Calculated properties

Q: What does HSE06-D3(BJ)//r2SCAN+rVV10 give for the reaction Cl* + H* → HCl(g) (recombinative desorption) at the two atoms of one dimer (Ge-Cl and Ge-H) on otherwise clean Ge0.875Sn0.125(001)-(2×1) coherently strained to Ge (−1.9% strain) (2.56 nm² cell) (remark: r2SCAN+rVV10 missed its lab check on barriers; one random arrangement of the alloy)?
A: The activation barrier is 1.61 eV, the reverse barrier (from the adsorbed products) is 0.09 eV and the overall barrier (largest rise from any state to a later one, desorption included) is 1.83 eV.

Task: estimate the ωB97M-V//r2SCAN+rVV10 result for the ligand transfer O* + NbF5 → O-NbF4* + F*, which hands F to a top Al atom (originally bonded to 3 O) on a-Al2O3 surface, no adsorbates (1.11 nm² cell) (remark: not checked against measurements; a higher saddle may lie on the way; a ligand has nearly transferred in the adsorbed state; one patch of a glass that a learned potential made; other bonds change too).
Answer: activation barrier (from the adsorbed state) 0.45 eV and overall barrier (largest rise from any state to a later one) 0.45 eV

Q: What does rev-vdW-DF2//r2SCAN+rVV10 give for the etch step *Hf + *OH + HCl(g) → *Hf-Cl + H2O(g) (HCl turning OH into H2O) on aminated monoclinic HfO2(001), with 3.8 bridging NH2 and 3.8 bridging OH per nm² (1.06 nm² cell) (remark: not checked against measurements; the surface is metastable, as it has a lower form)?
A: The activation barrier (from the adsorbed state) is 0.12 eV and the transition-state energy (relative to the separated reactants) is -0.13 eV.

Q: What does optB88-vdW//r2SCAN+rVV10 give for the reaction Si(OH)(OtBu)3 → C12H27O4Si* + H* (by O-H scission, opening one of the surface's Si-O bonds; Si(OH)(OtBu)3 = tris(tert-butoxy)(hydroxy)silane) on amorphous SiO2 with 4.1 OH per nm² (1.45 nm² cell) (remark: r2SCAN+rVV10 missed its lab check on barriers; one patch of a glass that a learned potential made; the slab has a lower form)?
A: The activation barrier (from the adsorbed state) is 1.32 eV and the transition-state energy (relative to the separated reactants) is -0.54 eV.

Q: What does rev-vdW-DF2//r2SCAN+rVV10 give for the reaction SiHCl3(g) → SiHCl2* + Cl* (dissociative adsorption) at the two atoms of one dimer (bare Ge and bare Ge) on Si0.75Ge0.25(001)-(2×1) with H background coverage around the reaction site, fully strained to Si (−1.0%) (2.36 nm² cell) (remark: r2SCAN+rVV10 missed its lab check on barriers; one random arrangement of the alloy)?
A: The activation barrier (from the adsorbed state) is 0.46 eV, the transition-state energy (relative to the separated reactants) is 0.07 eV, the reverse barrier is 1.51 eV and the overall barrier (largest rise from any state to a later one) is 0.46 eV.

Task: estimate the r2SCAN+rVV10 result for the reaction toluidine → C7H8N* + H* (by N-H scission; toluidine = p-toluidine) on bare W(110) surface (1.13 nm² cell) (remark: this method missed its lab check on barriers).
Answer: activation barrier (from the adsorbed state) 0.89 eV and transition-state energy (relative to the separated reactants) -2.91 eV

Task: estimate the RPBE//r2SCAN+rVV10 result for the etch step (*N)2(*NCl)GaCl → the surface without it + GaCl(g) (GaCl leaving; once the site has reacted with 1 Cl2) on clean (10-10) facet of GaN (0.99 nm² cell) (remark: not checked against measurements; a spin crossing wasn't calculated; it's only for a move to another site; the saddle may be that of another motion).
Answer: activation barrier 2.74 eV and overall barrier (largest rise from any state to a later one, desorption included) 4.68 eV

Q: What does rev-vdW-DF2//r2SCAN+rVV10 give for the etch step *ReCl + *Cl → ReCl2(g) (the Re is an adatom, and takes Cl from the terrace) on Re(0001) with 3.8×10¹⁴ cm⁻² Cl adsorbed on the terrace (1.05 nm² cell) (remark: not checked against measurements; a higher saddle may lie on the way)?
A: The activation barrier is 0.59 eV and the reverse barrier (from the adsorbed products) is 0.60 eV.